| Formula | Space group | Theory | 44 component of the elastic stiffness tensor in Voigt notation [GPa] | 55 component of the elastic stiffness tensor in Voigt notation [GPa] | 66 component of the elastic stiffness tensor in Voigt notation [GPa] | 15 component of the elastic stiffness tensor in Voigt notation [GPa] | 25 component of the elastic stiffness tensor in Voigt notation [GPa] | 35 component of the elastic stiffness tensor in Voigt notation [GPa] |
|---|---|---|---|---|---|---|---|---|
| Y2Fe2Si2B | C2/m, no. 12 | r²SCAN | 62.2 | 83.3 | 93.0 | -32.9 | -3.3 | 18.2 |